DFT results

* VFe$_2$Rh (space group I4/mmm): MACE-MPA-0 (machine-learned potential) enthalpy of formation -0.15 eV/atom
* SrCa$_5$P$_3$At$_3$ (space group Cm), under an applied pressure of 6 GPa: LAK calculated energy gap 1.97 eV
* WMo$_2$Ni (space group I4/mmm): PBEsol enthalpy of formation 0.20 eV/atom
* GeTeH2 (space group Cm): vdW-DF3-opt2 calculated smallest valence-to-conduction band gap at the same k-point 2.048 eV
* Hf$_2$WN$_3$ (space group I4/mmm): SevenNet-l3i5 (machine-learned potential) (remark: without LO-TO splitting) top zone-centre optical mode 578 cm-1
* Ba$_2$Au$_3$Ga (space group Pmm2): PBEsol lowest q = 0 optical phonon frequency ν$_{opt}$ (minus sign if imaginary) 48.19 cm-1
* Ti2Mo2Se5Te3 (space group P3m1): vdW-DF-cx volume per atom 23.1 Å3/atom
* MgIn$_2$SnO$_6$ (space group R3): r2SCAN total (electronic + ionic) dielectric constant 11.2
* Au$_2$CuSbS$_4$ (space group I$\bar{4}$2m): PET-OMAD-S (machine-learned potential) (remark: without LO-TO splitting) top zone-centre optical mode 287 cm-1
* TaZnAl$_2$ (space group I$\bar{4}$m2): optPBE-vdW lowest q = 0 optical phonon frequency ν$_{opt}$ (minus sign if imaginary) 124.2 cm-1
* Rb$_2$ZnO$_2$ (space group I4/mmm): PBEsol electron effective mass m* 0.53 m₀
* Ca$_3$SnF$_2$ (space group Cmcm), (001) in-plane biaxial strain of +1.6%, no out-of-plane cell relaxation: r2SCAN calculated energy gap 1.29 eV
* Ta3Pd2 (space group I4/mmm), -1% biaxial strain in the (001) plane: r2SCAN+SOC volume per atom 16.6 Å3/atom
* AlLuO$_3$ (space group P$\bar{6}$m2): LDA (remark: doubtful: it includes the strain energy of another functional's geometry) enthalpy of formation -3.29 eV/atom
* CsScS2 (space group R-3m): r2SCAN+rVV10 electron effective mass m* 0.53 m₀
* Y4Se3S (space group Pm-3m): r2SCAN (remark: doubtful: the k-mesh, or the interpolation on it, may be too coarse) electronic density of states near the Fermi level (within about 0.2 eV) 0.448 states/eV per atom